With r2SCAN+D3(BJ), we obtain for C5H3Cl2HgI2P (C2/c) a mean electron effective mass of 1.15 electron masses.

With DFT-PBEsol, we obtain for GeHf2O8Si (P-4m2) (biaxial ε_∥ = +0.5%, (001) plane) a mean electron effective mass of 0.58 electron masses.

With HSE06+D3(BJ), we obtain for C6H9N5Pd (P-1) a mean electron effective mass of 4.65 electron masses.

Calculations on In2S2SeTeZn (P1) with WC yield a mean electron effective mass of 0.13 electron masses.

Calculations on ordered Sn0.5Ge2.5N4 (F-43m) with MVS yield a mean electron effective mass of 0.22 electron masses.

Calculations on LaNaO6Ti2 (P4/mmm) with AM05 (remark: doubtful) yield a mean electron effective mass of 0.59 electron masses.

Calculations on NaOTl (Pmmn) with vdW-DF-C09 (remark: doubtful) yield a mean electron effective mass of 0.36 electron masses.

With r2SCAN+D3(BJ), we obtain for C7H5IO2 (P21) (at p = 3 GPa) (remark: doubtful) a mean electron effective mass of 2.14 electron masses.

With rev-vdW-DF2, we obtain for CF2Sc2 (R-3m) (under +0.75% shear between [11-20] and [0001]) (remark: doubtful: the result may have an error that comes from the set-up or the analysis) a mean electron effective mass of 0.66 electron masses.

With HSE06+D3, we obtain for BrC3N (P21/m) (at p = 2 GPa) a mean electron effective mass of 0.85 electron masses.

With TM, we obtain for BaO3Si (R-3m) (+1.5% (0001) biaxial strain, out-of-plane dimension fixed) a mean electron effective mass of 0.40 electron masses.

With MVS, we obtain for Ca2GeSiSr2 (Imma) (biaxial ε_∥ = -1.5%, (001) plane) a mean electron effective mass of 0.44 electron masses.

Calculations on Na2NbO6Ta (Imm2) with AM05 yield a mean electron effective mass of 0.44 electron masses.

With r2SCAN+D3(BJ), we obtain for C10H12O8 (P-1) (at p = 1.5 GPa) (remark: doubtful) a mean electron effective mass of 4.97 electron masses.

With DFT-HSE06, we obtain for Ag2AlF6Na (Fm-3m) a mean electron effective mass of 0.51 electron masses.

With DFT-PBEsol, we obtain for In2Ge2O7 (Fd-3m) a mean electron effective mass of 0.19 electron masses.